Calculated properties

crystal & space group & method & remark & compression modulus [GPa] \\
\hline
monoclinic Li2YRhO4 & P2/m, #10 & GGA-PBEsol & - & 109 \\
monoclinic Ag2Sb & C2/c, #15 & GGA-PBEsol & - & 91 \\
monoclinic Mn2FeCo3Si6 & C2/m, #12 & PET-OMat-S (machine-learned potential) & - & 224 \\
trigonal Co2Zn2Ge & P-3m1, #164 & HSE06 & - & 145 \\
rhombohedral SrLa2SnO6 & R3, #146 & MACE-MPA-0 (machine-learned potential) & - & 101 \\
tetragonal Be4CdTe5 & I-4m2, #119 & PET-OMAD-S (machine-learned potential) & - & 55 \\
orthorhombic Zr2ZnIn & Pmmm, #47 & GGA-PBEsol & - & 107 \\
tetragonal Co2PtAl3 & P4/mmm, #123 & MACE-MPA-0 (machine-learned potential) & doubtful: it relaxed to a cell whose proportions differ from the given one's by over 8% & 194 \\
hexagonal KAgTe & P-6m2, #187 & PET-OMAD-S (machine-learned potential) & - & 26 \\
BeCd3Te2Se2 & Cmm2 & GGA-PBEsol & - & 51 \\
trigonal ordered Mg0.125Cd0.25Zn0.625S & P3m1, #156 & PET-OMat-S+D3(BJ) (machine-learned potential) & - & 68 \\
BaH2 & Pnma & GGA-PBEsol & - & 32 \\